Formula; System; Method; Remark; Result
gaseous FeOBr; name: bromooxoiron; binary-encounter-Bethe (BEB) theory on G0W0 levels//ωB97X-D3(BJ); not checked against measurements; "peak electron-impact total ionization cross section (TICS) 8.89 Å²; electron energy at the ionization cross section maximum 82 eV"
gaseous V(SiH3)Cl3; name: trichloro(silyl)vanadium; binary-encounter-Bethe (BEB) theory on G0W0 levels//ωB97X-D3(BJ); not checked against measurements; "peak electron-impact total ionization cross section (TICS) 18.2 Å²; electron energy at the ionization cross section maximum 69 eV"
gaseous Ge(OH)(Me-amd); name: (N,N'-dimethylacetamidinato)(hydroxo)germanium; binary-encounter-Bethe (BEB) theory on Hartree-Fock orbitals with an ωB97M-V threshold; this method missed its lab check; peak electron-impact total ionization cross section (TICS) 18.8 Å²
gaseous Mo(vtms)(CO)4; name: tetracarbonyl(vinyltrimethylsilane)molybdenum; binary-encounter-Bethe (BEB) theory on G0W0 levels//ωB97X-D3(BJ); "not checked against measurements; a structure keeps a stray imaginary mode"; "peak electron-impact total ionization cross section (TICS) 36.7 Å²; electron energy at the ionization cross section maximum 76 eV"
gaseous SiH2Br2; name: dibromosilane; binary-encounter-Bethe (BEB) theory on G0W0 levels//ωB97X-D3(BJ); this method missed its lab check; peak electron-impact total ionization cross section (TICS) 12.3 Å²
gaseous SiMe3(OAc); name: (acetato)trimethylsilane; binary-encounter-Bethe (BEB) theory on Hartree-Fock orbitals with an ωB97M-V threshold; this method missed its lab check; peak electron-impact total ionization cross section (TICS) 18.2 Å²
gaseous TaF4(OiPr); name: tetrafluoro(isopropoxo)tantalum; binary-encounter-Bethe (BEB) theory on G0W0 levels//ωB97X-D3(BJ); not checked against measurements; "peak electron-impact total ionization cross section (TICS) 17.9 Å²; electron energy at the ionization cross section maximum 97 eV"
gaseous PPhCl2; name: dichloro(phenyl)phosphine; binary-encounter-Bethe (BEB) theory on Hartree-Fock orbitals with an ωB97M-V threshold; this method missed its lab check; peak electron-impact total ionization cross section (TICS) 21.3 Å²
gaseous Nb(NtBu)H; name: (tert-butylimido)hydridoniobium; binary-encounter-Bethe (BEB) theory on G0W0 levels//ωB97X-D3(BJ); not checked against measurements; "peak electron-impact total ionization cross section (TICS) 21.6 Å²; electron energy at the ionization cross section maximum 68 eV"
gaseous InH(NH2); name: amidohydridoindium; binary-encounter-Bethe (BEB) theory on Hartree-Fock orbitals with an ωB97M-V threshold; this method missed its lab check; peak electron-impact total ionization cross section (TICS) 7.33 Å²
gaseous GaMe2(nPr); name: dimethyl(propyl)gallium; binary-encounter-Bethe (BEB) theory on Hartree-Fock orbitals with an ωB97M-V threshold; this method missed its lab check; peak electron-impact total ionization cross section (TICS) 17.3 Å²
gaseous Mo(C2H4)(CO)2; name: dicarbonyl(ethylene)molybdenum; binary-encounter-Bethe (BEB) theory on G0W0 levels//ωB97X-D3(BJ); not checked against measurements; "peak electron-impact total ionization cross section (TICS) 19.5 Å²; electron energy at the ionization cross section maximum 74 eV"
gaseous MoCpMe(CO)3; name: tricarbonyl(cyclopentadienyl)(methyl)molybdenum; binary-encounter-Bethe (BEB) theory on G0W0 levels//ωB97X-D3(BJ); not checked against measurements; "peak electron-impact total ionization cross section (TICS) 30.2 Å²; electron energy at the ionization cross section maximum 78 eV"
gaseous SnF(NH2)2; name: diamidofluorotin; binary-encounter-Bethe (BEB) theory on G0W0 levels//ωB97X-D3(BJ); this method missed its lab check; peak electron-impact total ionization cross section (TICS) 10.6 Å²
gaseous Co(O2CH); name: (formato)cobalt; binary-encounter-Bethe (BEB) theory on Hartree-Fock orbitals with an ωB97M-V threshold; not checked against measurements; peak electron-impact total ionization cross section (TICS) 8.21 Å²
gaseous ZrOI; name: iodooxozirconium; binary-encounter-Bethe (BEB) theory on G0W0 levels//ωB97X-D3(BJ); not checked against measurements; "peak electron-impact total ionization cross section (TICS) 12.9 Å²; electron energy at the ionization cross section maximum 60 eV"
gaseous Bi(SiH3)3; name: tris(silyl)bismuth; binary-encounter-Bethe (BEB) theory on G0W0 levels//ωB97X-D3(BJ); this method missed its lab check; peak electron-impact total ionization cross section (TICS) 20.0 Å²
gaseous W(NH2)2; name: diamidotungsten; binary-encounter-Bethe (BEB) theory on G0W0 levels//ωB97X-D3(BJ); "not checked against measurements; a ground state's spin is unsure"; "peak electron-impact total ionization cross section (TICS) 13.1 Å²; electron energy at the ionization cross section maximum 66 eV"
gaseous PdCp2; name: bis(cyclopentadienyl)palladium; binary-encounter-Bethe (BEB) theory on Hartree-Fock orbitals with an ωB97M-V threshold; "not checked against measurements; a ground state's spin is unsure"; "peak electron-impact total ionization cross section (TICS) 27.1 Å²; electron energy at the ionization cross section maximum 74 eV"
gaseous IrF(CO)2; name: dicarbonylfluoroiridium; binary-encounter-Bethe (BEB) theory on G0W0 levels//ωB97X-D3(BJ); not checked against measurements; "peak electron-impact total ionization cross section (TICS) 12.8 Å²; electron energy at the ionization cross section maximum 90 eV"
gaseous Zn(SiH3)2; name: bis(silyl)zinc; binary-encounter-Bethe (BEB) theory on G0W0 levels//ωB97X-D3(BJ); this method missed its lab check; peak electron-impact total ionization cross section (TICS) 12.8 Å²
gaseous HNO; name: nitroxyl; binary-encounter-Bethe (BEB) theory on Hartree-Fock orbitals with an ωB97M-V threshold; this method missed its lab check; peak electron-impact total ionization cross section (TICS) 3.37 Å²
gaseous TaH2Cl; name: chlorodihydridotantalum; binary-encounter-Bethe (BEB) theory on G0W0 levels//ωB97X-D3(BJ); not checked against measurements; "peak electron-impact total ionization cross section (TICS) 10.1 Å²; electron energy at the ionization cross section maximum 62 eV"
gaseous OsBr; name: osmium monobromide; binary-encounter-Bethe (BEB) theory on G0W0 levels//ωB97X-D3(BJ); not checked against measurements; "peak electron-impact total ionization cross section (TICS) 12.1 Å²; electron energy at the ionization cross section maximum 60 eV"